DFT results

1. GaAlSrGe₂O₈ in P3: SevenNet-l3i5 (machine-learned potential) formation energy -2.23 eV/atom
2. SnAu₂MgSe₃Te in Cm: r²SCAN formation energy -0.40 eV/atom
3. ordered Ga₀.₄Al₀.₆N in Imm2: LDA formation energy -1.28 eV/atom
4. ordered BiTeI₀.₇₅Cl₀.₂₅ in Cm: r²SCAN+D3(BJ) formation energy -0.57 eV/atom
5. MgCuZn in Pm: HSE06 formation energy -0.07 eV/atom
6. BiTl₂YSeS₃ in Pm: PBEsol formation energy -0.95 eV/atom
7. AgCsF₅ in C2/m: r²SCAN+D3(BJ) formation energy -1.70 eV/atom
8. RuRhAu2 in I-4m2: RPA@r²SCAN formation energy 0.30 eV/atom
9. Ir₅W in Cmmm: r²SCAN+SOC formation energy -0.22 eV/atom
10. ordered Zr₀.₇₅Ti₀.₂₅S₂ in P1: r²SCAN formation energy -1.66 eV/atom
11. RhRuBaP₂ in I-4m2: HSE06 formation energy -1.18 eV/atom
12. Al₄BSb₅ in R3m: r²SCAN formation energy -0.03 eV/atom